formula	symmetry	method	remark	calculated band gap [eV]
Rb$_{4}$BiPa$_{3}$O$_{12}$	Im$\bar{3}$m, #229	HSE06	-	2.85
Ra$_{2}$AcOsO$_{6}$	Fm$\bar{3}$m, #225	HSE06	-	2.13
C$_{8}$H$_{14}$AgNO$_{5}$S	P$\bar{1}$, #2	HSE06	-	4.31
Cs3Ce2YSe6	C2/m	r2SCAN+rVV10	-	0.90
CaMgAgGa	F$\bar{4}$3m, #216	HSE06	-	0.00
Ba$_{2}$BiSnS$_{5}$	Cmc2$_{1}$, #36	r2SCAN+rVV10	-	0.00
rhombohedral Li₂WBr₆	R3̄	HSE06	-	0.98
RbPF6	R-3m	r²SCAN	-	8.52
K$_{3}$BiAs$_{6}$Se$_{12}$	P$\bar{3}$, #147	HSE06	-	2.08
Rb$_{6}$HgO$_{4}$	P6$_{3}$mc, #186	r²SCAN	-	1.59
La$_{6}$Sb$_{5}$P	C2/m, #12	r2SCAN+rVV10	-	0.00
NiV(PO$_{4}$)$_{2}$	P2$_{1}$/m, #11	HSE06	-	2.94
Rb$_{4}$Pr$_{3}$BiS$_{8}$	R$\bar{3}$m, #166	HSE06	4f levels left out	3.09
Ce$_{2}$ThS$_{5}$	Pnma, #62	HSE06	-	2.19
Mn$_{3}$TeS$_{8}$	R$\bar{3}$m, #166	HSE06	-	0.00
CsTlUBr$_{6}$	P$\bar{3}$1c, #163	HSE06	-	2.97